First-principles data

a collision-limit estimate on PBE0-D3(BJ) gives the gas-phase reaction Ti(NH2)(OMe)3 → Ti(OMe)3 + NH2 (remark: not checked against measurements) a log10 of an upper bound on the high-pressure rate constant in s⁻¹ (200 °C) of -17.2, a log10 of an upper bound on the high-pressure rate constant in s⁻¹ (300 °C) of -11.0 and a log10 of an upper bound on the high-pressure rate constant in s⁻¹ (400 °C) of -6.6.
a collision-limit estimate on ωB97M(2)//PBE0-D3(BJ) gives the gas-phase reaction Ta(GeH3)Cl4 → TaCl4 + GeH3 (remark: not checked against measurements) a log10 of an upper bound on the high-pressure rate constant in s⁻¹ (200 °C) of -2.0 and a log10 of an upper bound on the high-pressure rate constant in s⁻¹ (300 °C) of 1.4.
a collision-limit estimate on r2SCAN-D4//PBE0-D3(BJ) gives the gas-phase reaction RuH2(PF3)4 → RuH(PF3)4 + H (remark: not checked against measurements) a log10 of an upper bound on the high-pressure rate constant in s⁻¹ (200 °C) of -17.0, a log10 of an upper bound on the high-pressure rate constant in s⁻¹ (300 °C) of -11.1 and a log10 of an upper bound on the high-pressure rate constant in s⁻¹ (400 °C) of -6.9.
a collision-limit estimate on ωB97M(2)//PBE0-D3(BJ) predicts that the gas-phase reaction NbF5(PH3) → NbF5 + PH3 (remark: not checked against measurements) has a log10 of an upper bound on the high-pressure rate constant in s⁻¹ (200 °C) of 11.2, a log10 of an upper bound on the high-pressure rate constant in s⁻¹ (300 °C) of 12.2 and a log10 of an upper bound on the high-pressure rate constant in s⁻¹ (400 °C) of 12.8.
a collision-limit estimate on PBE0-D3(BJ) predicts that the gas-phase reaction [AlMe2Et]2 → 2 AlMe2Et (remark: not checked against measurements) has a log10 of an upper bound on the high-pressure rate constant in s⁻¹ (200 °C) of 10.7 and a log10 of an upper bound on the high-pressure rate constant in s⁻¹ (300 °C) of 12.5.
a collision-limit estimate on ωB97M(2)//PBE0-D3(BJ) gives the gas-phase reaction Ir(iPr-amd)(CO)2 → Ir(iPr-amd)(CO) + CO (iPr-amd: N,N'-diisopropylacetamidinato) (remark: not checked against measurements) a log10 of an upper bound on the high-pressure rate constant in s⁻¹ (400 °C) of -3.5.
a collision-limit estimate on PBE0-D3(BJ) predicts that the gas-phase reaction In(CF3)Cl2 → InCl2 + CF3 (remark: not checked against measurements) has a log10 of an upper bound on the high-pressure rate constant in s⁻¹ (200 °C) of -4.6, a log10 of an upper bound on the high-pressure rate constant in s⁻¹ (300 °C) of -0.5 and a log10 of an upper bound on the high-pressure rate constant in s⁻¹ (400 °C) of 2.3.
a collision-limit estimate on ωB97M(2)//PBE0-D3(BJ) gives the gas-phase reaction Rh(C5Me5)(cod) → Rh(cod) + C5Me5 (cod: 1,5-cyclooctadiene) (remark: not checked against measurements; far from the other functionals) a log10 of an upper bound on the high-pressure rate constant in s⁻¹ (200 °C) of -27.7, a log10 of an upper bound on the high-pressure rate constant in s⁻¹ (300 °C) of -19.3 and a log10 of an upper bound on the high-pressure rate constant in s⁻¹ (400 °C) of -13.4.
a collision-limit estimate on PBE0-D3(BJ) gives the gas-phase reaction Ti(OMe)3(OSiMe3) → Ti(OMe)3 + OSiMe3 (remark: not checked against measurements) a log10 of an upper bound on the high-pressure rate constant in s⁻¹ (200 °C) of -30.1, a log10 of an upper bound on the high-pressure rate constant in s⁻¹ (300 °C) of -21.3 and a log10 of an upper bound on the high-pressure rate constant in s⁻¹ (400 °C) of -15.1.
a collision-limit estimate on ωB97M(2)//PBE0-D3(BJ) predicts that the gas-phase reaction Cr(CO)5(PF3) → Cr(CO)4(PF3) + CO (remark: not checked against measurements) has a log10 of an upper bound on the high-pressure rate constant in s⁻¹ (200 °C) of -3.0, a log10 of an upper bound on the high-pressure rate constant in s⁻¹ (300 °C) of 0.8 and a log10 of an upper bound on the high-pressure rate constant in s⁻¹ (400 °C) of 3.4.
a collision-limit estimate on r2SCAN-D4//PBE0-D3(BJ) predicts that the gas-phase reaction Al(Me-amd)3 → Al(Me-amd)2 + Me-amd (Me-amd: N,N'-dimethylacetamidinato) (remark: not checked against measurements) has a log10 of an upper bound on the high-pressure rate constant in s⁻¹ (200 °C) of -26.4, a log10 of an upper bound on the high-pressure rate constant in s⁻¹ (300 °C) of -18.1 and a log10 of an upper bound on the high-pressure rate constant in s⁻¹ (400 °C) of -12.2.
a collision-limit estimate on CCSD(T)//PBE0-D3(BJ) gives the gas-phase reaction RuI4 → RuI3 + I (remark: not checked against measurements; the program warned about an electronic state) a log10 of an upper bound on the high-pressure rate constant in s⁻¹ (200 °C) of -0.4, a log10 of an upper bound on the high-pressure rate constant in s⁻¹ (300 °C) of 2.9 and a log10 of an upper bound on the high-pressure rate constant in s⁻¹ (400 °C) of 5.2.
a collision-limit estimate on ωB97M(2)//PBE0-D3(BJ) gives the gas-phase reaction LaCp2(OH) → LaCp2 + OH (remark: not checked against measurements) a log10 of an upper bound on the high-pressure rate constant in s⁻¹ (200 °C) of -39.6, a log10 of an upper bound on the high-pressure rate constant in s⁻¹ (300 °C) of -29.6 and a log10 of an upper bound on the high-pressure rate constant in s⁻¹ (400 °C) of -22.6.
a collision-limit estimate on PBE0-D3(BJ) gives the gas-phase reaction InMe2Et → InMeEt + Me (remark: not checked against measurements) a log10 of an upper bound on the high-pressure rate constant in s⁻¹ (400 °C) of -2.3.
a collision-limit estimate on CCSD(T)//PBE0-D3(BJ) gives the gas-phase reaction Sr(NEt2)2 → Sr(NEt2) + NEt2 (remark: not checked against measurements) a log10 of an upper bound on the high-pressure rate constant in s⁻¹ (400 °C) of -2.0.